Computed values

At the HSE06 level, indium(III) antimonide (space group Pmna) (+3% strain along the [001] axis, no transverse cell relaxation) shows a calculated band gap of 0.0 eV. In the lab, unstrained InSb (ZnS type, F-43m) shows a band gap of 0.17 eV (298 K).
At the rMGGAC level, Mo2Au2O7 (space group P-1) shows a calculated band gap of 0.8 eV.